CaGe (space group Cmcm, #63)
functional: r2SCAN+SOC
average volume per atom: 25 Å³/atom

Cs2MgPbTe4 (space group I-42m, #121)
functional: DD-r2SCANH
calculated Eg^dir: 1.812 eV

Ba2HFCl2 (space group P-4m2, #115)
functional: r2SCAN
electron effective mass m*: 0.59 m_e

Cd2AsI (space group I-42d, #122)
functional: LDA
remark: doubtful
directionally averaged hole effective mass (harmonic mean): 0.153 m_e

TiSb2O6F2 (space group P-3, #147)
functional: rVV10
electron effective mass m*: 0.54 m_e

SrZnCdF6 (space group P312, #149)
functional: r2SCAN
average volume per atom: 15 Å³/atom

Ga3InP3Sb (space group Amm2)
functional: PBEsol
shear sound speed (polycrystalline): 2.890 km/s
θD from elastic constants: 334.6 K

γ′-tetracobalt nitride, +1.5% biaxial strain parallel to (111)
functional: r2SCAN+rVV10
net magnetization: 1.3 μ_B/atom

K2NaInF6 (space group Fm-3m)
functional: HSE06
calculated VBM–CBM gap: 7.6 eV

FePtSi2 (space group P4/mmm)
functional: PBEsol
DOS near EF (about ±0.2 eV): 0.384 states/eV per atom
average Fermi velocity: 6.174 10⁵ m/s
spin polarization near the Fermi level: 8.08 %
shear modulus (VRH average): 59.01 GPa
isotropic Young's modulus in the Voigt–Reuss–Hill (VRH) scheme: 161.8 GPa
C11: 262.4 GPa

NbSe3S8 (space group C2, #5)
functional: rVV10
DOS near EF (about ±0.4 eV): 0.524 states/eV per atom
Γ-point frequency of the computational cell's topmost phonon branch: 358.1 cm-1

PtNiGe2Si2 (space group R-3m), +2.4% uniaxial strain along [0001], other dimensions held
functional: PBEsol
remark: without LO-TO splitting
highest-frequency Γ mode without LO–TO splitting: 280 cm-1

Hg2STe (space group P-4m2, #115), +2% biaxial strain parallel to (001)
functional: Stillinger-Weber (force field)
E(ε) − E(0): 3.680 meV atom⁻¹
mean biaxial stress (tension positive): 1.034 GPa

KAgZrF6 (space group P312), at 20 GPa
functional: LDA
average volume per atom: 12 Å³/atom

Zn2InNO2 (space group Cmc21, #36)
functional: HSE06
calculated VBM–CBM gap: 1.7 eV

CdAlAsS (space group R3m)
functional: PET-OMAD-S (machine-learned potential)
compression modulus: 64 GPa